[SevenNet-0 (machine-learned potential)] InNa3P2O8 (No. 12), neutral He_i, supercell size: 42 atoms, reference: pure elements: defect formation energy = 0.62 eV
[PBEsol] Nb10Ge7 (No. 162), neutral V_Nb (site 2 of 3), Ge-rich limit, 34-atom supercell: defect formation energy = 1.15 eV
[rSCAN] HgNaCsTe2 (No. 119), neutral Te_Hg, supercell size: 45 atoms, reference: pure elements (remark: doubtful: it includes the strain energy of another functional's geometry): defect formation energy = 1.16 eV
[HSE06] Ba2GeTe5 (No. 8), neutral V_Ba, supercell size: 32 atoms, reference: pure elements (remark: doubtful: it includes the strain energy of another functional's geometry): defect formation energy = 5.00 eV
[MACE-MPA-0 (machine-learned potential)] Ni6ScP4 (No. 187), neutral V_P (6-fold site), supercell size: 33 atoms, reference: pure elements: defect formation energy = 1.35 eV
[r2SCAN] AlAu2Pd3 (No. 12), neutral V_Au (site 3 of 3), supercell size: 36 atoms, reference: pure elements: defect formation energy = 1.17 eV
[HSE06] In4NAs3 (No. 38), neutral In_As (site 1 of 2), supercell size: 32 atoms, reference: pure elements (remark: doubtful: it includes the strain energy of another functional's geometry): defect formation energy = 1.87 eV
[PET-MAD-S 1.6 (machine-learned potential)] Mo2W5Ta (No. 139), neutral W_Mo, supercell size: 32 atoms, reference: pure elements: defect formation energy = -0.03 eV